Calculated properties

According to PBEsol, the band of the bend of OH bonded to two Hf (the highest in wavenumber of 3 such; 2 modes per cell) at the reacting site before the step O-H* + HfCp2Cl2 → O-Hf(C5H5)2Cl* + HCl on hydroxylated (-111) surface of monoclinic HfO$_2$ with 2.3 terminal OH/nm² and 2.3 bridging OH/nm² (slab model with a cell area of 1.3 nm²) (remark: such values missed their lab check in r2SCAN+rVV10; other bonds also changed, which the equation doesn't show) has an intensity-weighted mean harmonic frequency of 805 cm-1. At the r2SCAN with semicore states level, an O atom (bonded to 2 In and 2 Zn at 1.97 to 2.16 Å) in amorphous InZnO_x (In/Zn = 5/1) (quenched structure 4, no defects) (remark: such values missed their lab check; a learned potential made the glass) shows a NQCC C_Q for ¹⁷O of -1.44 MHz. At the r2SCAN+rVV10//rev-vdW-DF2 level, the conversion of adsorbed (CH$_3$)$_3$CNH$_2$ to adsorbed CH$_3$C(CH$_2$)(CH$_3$)NH$_2$ plus adsorbed hydrogen on Rh(111) covered beforehand by 1.3 hfac per nm² (1.57 nm² cell, hfac: hexafluoroacetylacetonate) (remark: the same calculation in rev-vdW-DF2 missed its lab check on clean surfaces' barriers; any barrier to entering the layer is left out; the slab's lower magnetic state isn't used) shows an apparent activation energy relative to the gas-phase reactant of -1.48 eV. According to ωB97X-D3(BJ), gaseous Rh(N(CH3)2)(C2H4)2 has a total dipole moment of 0.78 D. According to rev-vdW-DF2, the Ti_Mo-V_Te defect pair in a free-standing 2H-MoTe$_2$ monolayer (remark: such values missed their lab check) has an acceptor ionization energy (0/−1) of 0.60 eV and a (0/−1) acceptor level below the conduction band of 0.50 eV. At the optB88-vdW//rev-vdW-DF2 level, the reaction Al(N(CH3)2)F2* → AlF2* + N(CH3)2* on Al/Ru-terminated RuAl(110) (remark: the same calculation in rev-vdW-DF2 missed its lab check) shows an E$_a$ from the adsorbed reactant of 0.61 eV and an apparent activation energy relative to the gas-phase reactant of -1.74 eV. At the r2SCAN ΔSCF on HSE06 geometries level, an O atom (bonded to 2 Ge at 1.73 to 1.88 Å with an angle of 138°; 0.0 Å from the defect's centre; 4.4 Å into the amorphous GeO2 from the interface) at an O dangling bond (backed by one Ge) (charge -1; 4.4 Å into the amorphous GeO2 from the interface) in a stack of GeO2 on Ge(001) (model 2) (remark: atoms' shifts narrowly missed their lab check; one small model of the interface) shows an O 1s core-level shift with respect to the mean binding energy in the interior of a-GeO$_2$ without the defect of -1.48 eV. According to r2SCAN+rVV10, one Ne atom in Al$_3$O$_3$N glass (diffusion bottleneck in a single cell, its center 1.84 Å from the closest atom of the guest-free glass, closest contact d(Ne–Al) = 2.04 Å) (remark: not checked against measurements; a learned potential made the glass; bonds of the glass change; what the saddle joins is unconfirmed; the barrier is only a lower bound for its path) has a permeation activation energy E$_P$ (maximum along the most favorable pathway through the glass, measured from the free gas) of 2.94 eV, a diffusion barrier (highest point on the lowest-barrier path through the glass, relative to the lowest-energy site) of 2.34 eV and a ZPE-corrected minus uncorrected permeation barrier of 0.05 eV. At the HSE06 ΔSCF on r2SCAN geometries level, a hydroxyl's O at an O vacancy holding two H (charge +2) in amorphous In-Ga-Zn-O (In:Ga:Zn = 1:3:6) (remark: a learned potential made the glass; without the cell's charged background, about 0.2 eV higher per unit of positive charge; some sites aren't minima in HSE06; some sites include a lasting rearrangement of the glass) shows an avg. ΔBE(O 1s) (8 sites, vs. mean O BE of the defect-free film) of 1.58 eV, an O 1s chemical shift with respect to the average O 1s binding energy in the defect-free film, lowest of 8 sites of 1.00 eV and a ΔBE(O 1s) relative to the O mean in the defect-free film (max of 8 sites) of 2.12 eV. At the HSE06 level, the O-site Cl dopant in amorphous InGaZnO (In/Ga/Zn = 4/1/1) (on the site of a host O formerly bound to In (2.12 Å), In (2.15 Å), In (2.17 Å) and In (2.20 Å)) (remark: a learned potential made the glass; not checked against measurements; one site in one model; includes a lasting rearrangement of the glass) shows an O-vacancy filling reaction energy vs. ½Cl$_2$ (q$_{empty}$ = 0, q$_{filled}$ = +1, E$_F$ at CBM, favorable below zero) of -2.06 eV and an O-vacancy filling reaction energy vs. ½Cl$_2$ (q$_{empty}$ = +2, q$_{filled}$ = +1, E$_F$ at CBM, favorable below zero) of -0.77 eV. According to RPBE on r2SCAN geometries, the recoil ejection of W from the surface of (110)-oriented tungsten with 7.1 × 10¹⁴ oxygen atoms/cm² added to its bare surface (surface-normal outward recoil, W with 10 W-W / 2 W-O bonds to the surface, 1.15 Å below the topmost atom, lateral cell 0.85 nm², 0 K) (remark: the same calculation in r2SCAN missed its lab check on differences between elements' cohesive energies; may be of another electronic state than r2SCAN's; the free atom's calculated spin isn't the real one's) has an energy cost of removing a neutral tungsten atom with all atomic positions fixed of 10.35 eV. According to HSE06, Zn on Al's site next to Zn on Al's site in wurtzite AlN (P63mc) (charge 0, spin 1, about Cs symmetry, nucleus: Al with 4 N at 1.87 to 1.90 Å, 4.38 Å from the atom with the most spin, mean of 2 alike) (remark: sensitive to the k-mesh) has an aluminum-27 nuclear quadrupole coupling eQV_zz/h of 4.85 MHz, a nuclear quadrupole coupling asymmetry η of 0.48, an atomic spin population (Voronoi partitioning) of -0.003 electrons, a s-orbital spin population in the atom's PAW sphere of -0.003 electrons, an integrated p spin density inside the atomic PAW sphere of -0.004 electrons and a d-orbital spin population in the atom's PAW sphere of 0.003 electrons. According to HSE06, interstitial O near the interfaces of the HfO$_2$/SiO$_2$ stack on Si(110) (4.0 Å into the amorphous HfO2 from interface 3, the second interface of SiO2 with HfO2, bonded to 2 Hf + 1 O at charge 0, bonded to 3 Hf at charge -2) (remark: one site in one model; one charge is only metastable; the defect moves or rebonds away from this site; its depth differs with its charge; this method missed its lab check; includes rebonding) has a ΔQ = (Σ m$_i$ ΔR_i²)^½ between charge states 0 and -2 of 18.9 amu^½ Å. At the HSE06 level, gallium vacancy in the vicinity of the interface between a pseudomorphic Al$_{0.25}$Ga$_{0.75}$N layer and GaN(0001) (depth 1.6 Å in GaN, interface 2 = N-polar (000-1) GaN meeting Al$_{0.25}$Ga$_{0.75}$N, 4 N nearest neighbours) (remark: one site in one model; the defect moves or rebonds away from this site; this method missed its lab check) shows a defect effective U parameter centered on charge state +3 of 0.96 eV. At the r2SCAN level, a freestanding [100]-oriented nanowire, 0.61 nm in diameter, of Ru$_2$Si (Pnma) (modeled as a periodic Ru$_8$Si$_4$ cell of 12 atoms) (remark: magnetic here, unlike the bulk, perhaps spuriously; functionals differ widely on its moments) shows a computed E$_g$ of 0.14 eV. At the r2SCAN+rVV10 level, Nb adatom on free-standing O-doped 1H-MoSe$_2$ monolayer (one upper-face Se replaced by O) (remark: this method missed its lab check; at its deepest site the atom has taken the place of one Mo, which it pushed off; a lower state that displaces an atom of the sheet isn't counted) shows an E$_{sheet}$ + E$_{free}$ atom − E$_{sheet}$+atom at the most stable site of 3.73 eV, an adsorption energy at the most stable site relative to bulk Nb, negative if more stable than the bulk of 3.04 eV and a most favourable site energy, adatom on the perfect sheet taken as zero of -1.53 eV. According to RPBE//rev-vdW-DF2, NiCl2 adsorbed on Si-terminated NiSi2(111) precovered with 3.5 N(CH3)2 per nm² (1.15 nm² cell) (remark: the same calculation in rev-vdW-DF2 missed its lab check on clean surfaces; it may split as it lands) has a surface binding energy of the adsorbate, E$_b$ (negative if bound) of -1.30 eV and a coverage-induced change in adsorption energy from the clean surface (positive if weaker) of 0.84 eV. At the HSE06 on r2SCAN geometries level, C2/m β-Ga$_2$O$_3$ with 4.17% Te-for-Ga substitution (1.6×10²¹ dopants per cm³) (ordered array of neutral impurities, 6 nearest-neighbor O, pure host's r2SCAN lattice, local symmetry C$_s$, spin-orbit coupling neglected) (remark: not checked against measurements; another form is close in energy, and other methods may prefer it) shows a computed mean energy of the minority-spin Te s level in the gap (above the valence band edge) of 1.58 eV, a computed bottom of the minority-spin Te s level in the gap (above the valence band edge) of 1.50 eV, a computed top of the minority-spin Te s level in the gap (above the valence band edge) of 1.67 eV, a filling of the minority-spin Te s level in the gap of 100 % and a share on Te of the minority-spin Te s level in the gap of 27 %. At the r2SCAN+rVV10 level, the etch step (*Si)(*SiH)2Si• + CH3F(g) → (*Si)(*SiH)2SiF + CH3(g) (the dangling bond taking F from CH3F) on Si(110), with one H on each top Si atom (1.25 nm² cell) (remark: its k-points omit Γ, so the gap may be too wide) shows a computed HOMO–LUMO gap of the thin slab before the step, including surface states of 1.21 eV, a computed E$_g$ of the thin slab at the TS, surface states included of 0.90 eV and a computed thin-slab band gap including surface states after the reaction step and removal of any gaseous product of 2.08 eV. According to LAK on r2SCAN geometries, an O atom (bonded to 4 In; 2.62 Å from the defect) at interstitial H (charge -1; as H on metal; nearest metals In at 1.8 Å, In at 1.9 Å, In at 3.0 Å, In at 3.4 Å and Zn at 3.7 Å) in amorphous InZnO_x (In/Zn = 2/1) (remark: such values missed their lab check; a learned potential made the glass; usually not the lowest form at this charge; includes a lasting rearrangement of the glass) has a NQCC C_Q for ¹⁷O of -1.14 MHz. At the HSE06 ΔSCF on r2SCAN+rVV10 geometries level, an F atom (bonded to Mo; F-Mo 1.83 Å; one of 2 alike) of intact adsorbed MoF6 on OH-covered β-Ga$_2$O$_3$(010) (terminal hydroxyl density 5.8 nm⁻², bridging hydroxyl density 5.8 nm⁻²) (surface coverage 0.73 nm⁻²) (remark: not checked against measurements; at best metastable, as a reacted form is lower; a bond of the surface opens; less sure, as electrons probably drifted into a level that the hole pulls down) shows a F 1s binding energy minus that of F bonded to Mo in gaseous MoF$_6$ of -2.33 eV. According to binary-encounter-Bethe (BEB) theory on G0W0 levels//ωB97X-D3(BJ), gaseous SnMe(SiH3) (name: methyl(silyl)tin) (remark: this method missed its lab check) has a total electron ionization (EI) cross-section maximum of 13.4 Å². According to r2SCAN, a tellurium–beryllium defect pair ($\mathrm{Te_{As}}$–$\mathrm{Be_{Al}}$) in zinc-blende AlAs (charge 0, C3v symmetry, atom: the defect's Be, with 3 As and 1 Te as neighbours) has a maximum eigenvalue of the atom's 3×3 on-site Hessian block (all other atoms frozen) of 7.51 eV/Å², an on-site force constant along the intermediate principal axis (all other atoms fixed) of 7.50 eV/Å² and an on-site force constant along the softest direction (all other atoms fixed) of 4.44 eV/Å². According to HSE06 on r2SCAN geometries, a Zn atom (neighbours O at 1.88, 1.90 and 1.96 Å; nearest metal Zn at 2.58 Å; 2.14 Å from the defect) with the most spin in its sphere at an O vacancy holding one H (charge 0; as H on metal; the missing O was bonded to 1 In and 3 Zn; nearest metals Zn at 1.6 Å, In at 2.1 Å, Zn at 2.1 Å, Zn at 2.1 Å and Zn at 3.1 Å) in amorphous InZnO_x (In/Zn = 1/3) (remark: not checked against measurements; a learned potential made the glass; it may ionize in a larger cell; the isotropic part lacks core polarization; this form is never the stable one in HSE06) has an a$_{iso}$(⁶⁷Zn) of 147 MHz, a smallest-magnitude principal value of the ⁶⁷Zn hyperfine tensor of 135 MHz, an intermediate-magnitude principal value of the ⁶⁷Zn hyperfine tensor of 138 MHz and a principal ⁶⁷Zn hyperfine coupling constant of largest magnitude of 166 MHz.